Computed values

We ran rev-vdW-DF2//r²SCAN+rVV10 on the etch step (*O)2Si(OH)2 + HF(g) → (*O)SiF(OH)2 + *OH (HF breaking the Si-O back bond; once the site has reacted with 1 H2O) on amorphous SiO2 with 4.1 OH per nm² (at the Si that starts bonded to O at 1.61, O at 1.63, O at 1.63 and O at 1.63 Å, whose 1.63 Å bond breaks, 1.45 nm² cell) (remark: r2SCAN+rVV10 missed its lab check on barriers; one patch of a glass that a learned potential made; one site of one small amorphous model; the surface is metastable, as it has a lower form) and found that its activation barrier relative to the adsorbed reactants is 1.23 eV, its transition-state energy relative to the separated reactants is 0.65 eV and its reverse activation energy is 1.01 eV. When the reaction SiCl2(g) + H* → SiHCl2* (insertion in a surface bond) at a surface Si atom at a step's edge on stepped H-covered Si(001)-(2×1) with SB steps of the nonrebonded type (A = 4.73 nm² per surface cell) is calculated with RPBE//r²SCAN+rVV10 (remark: not checked against measurements), the activation barrier relative to the adsorbed state is 0.84 eV, the transition-state energy relative to the separated reactants is 1.04 eV, the reverse activation energy is 1.72 eV and the ΔE‡_overall, largest rise from any state to a subsequent one is 1.04 eV.